[RPBE//rev-vdW-DF2] HCOOH adsorbed on the Ir(211) surface with 1.6 preadsorbed Cp ligands per nm², in-plane cell area 1.82 nm² (remark: the same calculation in rev-vdW-DF2 missed its lab check on clean surfaces; the clean surface's cell may differ in width): change in adsorption energy relative to the clean surface (positive = weaker binding) = 0.15 eV
[PBEsol on rescaled r2SCAN geometries] elemental ruthenium (Ru) [P63/mmc, hexagonal], pair of substitutional Al and S atoms on the Ru sublattice, supercell of 96 sites, pair distance 3.73 Å, ideal sites 4.27 Å apart, 3 shared host neighbours (remark: the same calculation in r2SCAN missed its lab check on indium's pairs in Cu and Ag; the interaction reaches far, so further shells and periodic images may matter): binding energy Eb (positive values indicate an attractive interaction) = -0.128 eV
[r2SCAN-D4/SMD//B3LYP-D4] Si-Si bond-cleavage reaction of SiF3-SiH2PH2 with HF2⁻ in aqueous medium (P-doped Si cluster model), microsolvated by 3 extra waters, 1 mol/L etchant, associative route, not the most favorable path found (remark: this method missed its lab check; rough, as a constrained structure stands in for a saddle): Gibbs free energy of activation ΔG‡ at 25 °C for the greatest climb from the reactants or any previously reached minimum = 51.2 kJ mol⁻¹
[DFT-r2SCAN] B diffusion along the coherent interface of Rh(111) with Ru(0001), matched at 1:1 surface cells, rotated by 0°, Ru strained by -0.6% and -0.6% (remark: this method missed its lab check; an idealized interface): segregation energy relative to the most stable site in bulk Rh (negative = favourable) = -0.07 eV
[r2SCAN + one-dimensional multiphonon theory with HSE06 coupling] alpha-quartz GeO2 [P3121], B on Ge's site, net spin 1 μB at charge 0 and 0 μB at charge -1 (remark: one vibration describes it poorly; such values missed their lab check badly, and real capture can be far faster): direct nonradiative multiphonon electron capture cross section at T = 300 K, initial charge state 0 = 4.4e-20 cm²
[PBE0-D4//rev-vdW-DF2] solid Fe(C6H6O)(CO)3 (C6H6O has SMILES C=c1ccoc1=C), molecular solid, P2/c, 4 f.u. per primitive cell (remark: the same calculation in rev-vdW-DF2 missed its lab check on differences between like compounds): sublimation energy excluding zero-point and thermal contributions = 73.6 kJ mol⁻¹, latent heat of sublimation at 298 K = 68.3 kJ mol⁻¹, van der Waals (D4) contribution to the static-lattice sublimation energy = 76.5 kJ mol⁻¹
[HISS] InGaZnO4 [P2/m], Mg on Zn's site next to a vacancy of In, with its cations ordered, on the In site with 6 O neighbours at a mean 2.19 Å, net spin 1 μB at charge -2 and 0 μB at charge -3 (remark: the same atoms are lower as another defect; the pair isn't bound at some charges; such values missed their lab check): relaxation energy in charge state -2, from the equilibrium geometry of charge state -3 = 1.33 eV, HR factor, q = -2, starting at the q = -3 geometry = 40, effective mode energy in charge state -2, one-dimensional -2/-3 configuration coordinate = 30 meV, relaxation energy in charge state -3, from the equilibrium geometry of charge state -2 = 1.41 eV, HR factor, q = -3, starting at the q = -2 geometry = 37, effective mode energy in charge state -3, one-dimensional -2/-3 configuration coordinate = 34 meV
[DFT-r2SCAN] amorphous mixed oxide of indium, gallium and zinc in the atomic proportions 1:3:6, O atom (bonded to 1 In, 1 Ga and 1 Zn; 2.59 Å from the defect) at an O vacancy (charge 0; the missing O was bonded to 1 Ga and 3 Zn; nearest metals Zn at 1.5 Å, Ga at 1.6 Å, Zn at 2.0 Å, Zn at 2.7 Å and Zn at 3.5 Å) (remark: such values missed their lab check; a learned potential made the glass): ¹⁷O quadrupole coupling C_Q (eQV_zz/h) = 5.28 MHz, EFG tensor asymmetry = 0.56
[LAK on r2SCAN geometries] Ga2O3 (amorphous), O atom (bonded to 3 Ga; 3.25 Å from the defect) at interstitial H (charge +1; as a hydroxyl; nearest metals Ga at 2.3 Å, Ga at 2.4 Å, Ga at 2.4 Å, Ga at 2.5 Å and Ga at 2.9 Å) (remark: such values missed their lab check; a learned potential made the glass): ¹⁷O quadrupole coupling C_Q (eQV_zz/h) = 4.44 MHz
[DFT-r2SCAN] monoclinic HfO2 [P21/c], Ba on Hf's site next to a vacancy of O, in its lowest form at each charge (remark: not checked against measurements): V_rel (q = -2, EF = VBM) = 13.7 Å3, relaxation volume at charge -2, Fermi level at the bottom of the conduction band = 12.0 Å3, sensitivity of the defect formation energy to biaxial tensile strain in the (001) plane, charge state -2, electron chemical potential at the VBM = -332 meV/%, slope of defect formation energy vs. tensile strain, uniaxial stress along [100], charge -2, Fermi level at the valence band edge = -131 meV/%
[r2SCAN with HSE06 band edges] zinc-blende boron nitride, Ir-for-B substitution (IrB) (remark: spin-orbit coupling matters here, and is left out; less sure for a partly filled d or f shell; a charge may not be stable; the host's gap may be too narrow): trap level Et − Ev (−/2−) = 5.65 eV, trap depth Ec − Et (−/2−) = 0.14 eV
[optB86b-vdW on r2SCAN geometries] tungsten mononitride (WN) [Pm-3m, cubic], Fe-for-N substitution (FeN): atomic magnetic moment of iron = 2.04 μB